According to r2SCAN, a sheet of TaMo4Se10 (P1) (1 layer) has a theoretical band-gap energy of 0.00 eV. According to PBEsol, a (001) slab of monoclinic zinc tungstate (P21/c, #14) (slab thickness = 10.3 Å) has a theoretical band-gap energy of 2.20 eV.